First-principles data

Mg5O6V (C2/m) by r2SCAN+U → average volume per atom 9.5 Å³/atom
Ag2F4Nb2O6Ti (Pc) by r²SCAN → ΔE_f -2.53 eV/atom
Cd3Ir2 (P4132) by r²SCAN → crystallographic density D_x 13.65 g cm⁻³, energy above the lowest-energy combination of other phases 127 meV atom⁻¹, cohesive energy E_c 3.44 eV/atom, Fermi-level density of states 0.69 per eV per atom
Cr3NPt (P-1) by r²SCAN → modulus of rigidity 83 GPa, elastic modulus 213 GPa
Li15NaO8 (F-43m) by r²SCAN → incompressibility 82 GPa
Ge2PdTm5 (Cmcm) by r²SCAN → incompressibility 78 GPa
BiK3Se3 (P213) by r2SCAN+rVV10 → ΔE_f -1.13 eV/atom
Hg2Cd2TeSe3 (P-4m2) by r2SCAN+rVV10 → ΔE_f -0.41 eV/atom
As6Ir7Mg4 (Im-3m), (321) slab by r²SCAN → surface energy σ 1.26 J/m²
Br5GdK2 (Pnma), (110) slab by r²SCAN → surface energy σ 0.19 J/m²
CaGe (Cmcm) by r²SCAN → crystallographic density D_x 3.80 g cm⁻³, energy above the lowest-energy combination of other phases 18 meV atom⁻¹, cohesive energy E_c 3.73 eV/atom, Fermi-level density of states 0.39 per eV per atom
Na2Pd2Sb (Cmce), (010) slab by r2SCAN+rVV10 → surface energy σ 0.46 J/m²
MnN2Zn (P3m1) by a learned potential, on a structure that the potential relaxed and DFT didn't → volume after relaxation with a machine-learning interatomic potential instead of DFT 9.97 Å³/atom, energy of formation ΔE_f from a machine-learned interatomic potential at the geometry optimized with that potential rather than DFT -0.101 eV/atom, MLP-predicted formation energy with respect to competing phases for a structure relaxed by the MLP only, without DFT 88 meV atom⁻¹
Ir3Sb3Te8 (Cmcm) by r²SCAN → modulus of rigidity 14 GPa, elastic modulus 36 GPa
Se4Te (Cc) by r2SCAN+D4 → ΔE_f 0.10 eV/atom
Gd7HO15Sc8Sr (Cm) by r²SCAN (remark: the magnetic order is undecided) → maximum on-site magnetic moment 6.87 μB, J_s 0.14 T, energy gain of the FM state over the most stable alternative spin configuration -5 meV per magnetic atom
Li3InTe3 (Cmc21) by r2SCAN+rVV10 → theoretical band gap 1.92 eV
C2HfV2 (R-3m) by r²SCAN → crystallographic density D_x 8.73 g cm⁻³, cohesive energy E_c 6.83 eV/atom, Fermi-level density of states 0.347 per eV per atom
OZr3 (P63cm), treated as non-magnetic by r²SCAN → ΔE_f -1.50 eV/atom
Ca2PtSi3 (P6/mmm) by r²SCAN → net magnetic moment μ 0.00 μ_B/atom
Na2SrGeSb2(PO4)6 (C2/c) by r²SCAN → ΔE_f -2.27 eV/atom
Ni4Si2Ta3 (Cmcm) by r²SCAN → modulus of rigidity 142 GPa, elastic modulus 357 GPa
Cl3FTi (I41/a) by r²SCAN (remark: with most of the surface rearranged) → elongation of the equilibrium morphology 1
Cu2O4W (P2/c) by r²SCAN → net magnetic moment μ 0.00 μ_B/atom
AlCa7O48Sr16TaW7 (P1) by r2SCANh → ΔE_f -3.06 eV/atom
CoGaSc (Pnma), (010) slab by r²SCAN → surface energy σ 1.63 J/m²
TaO(AsO4) (Pca21) by r²SCAN → crystallographic density D_x 5.29 g cm⁻³, energy above the lowest-energy combination of other phases -58 meV atom⁻¹, cohesive energy E_c 5.80 eV/atom
Ga16La8O35Se (Cm) by r2SCANh → net magnetic moment μ 0.00 μ_B/atom
Ga4Pt7Zn (P4mm) by r²SCAN → crystallographic density D_x 16.07 g cm⁻³, energy above the lowest-energy combination of other phases 99 meV atom⁻¹, cohesive energy E_c 4.92 eV/atom, Fermi-level density of states 0.27 per eV per atom
Sb3Sc5Zn (P63/mcm) by r2SCAN+rVV10 → maximum on-site magnetic moment 0.48 μB, J_s 0.16 T, magnitude of the spin polarisation of the Fermi-level density of states 10 %, energy gain of the FM state over the most stable alternative spin configuration 9 meV per magnetic atom
CaCeHfN5P (Fmmm), (011) slab by r²SCAN → IP 5.25 eV
GeHf3N (Cmcm) by r²SCAN → elongation of the equilibrium morphology 1.23, flatness of the equilibrium crystal habit 1.03, Wulff area ratio A_{hkl}/A_total for the dominant form 53 %, area-weighted mean surface energy from the Wulff construction 1.90 J/m², formation energy of a 5 nm nanoparticle -0.963 eV/atom, sphericity of the equilibrium crystal shape 0.91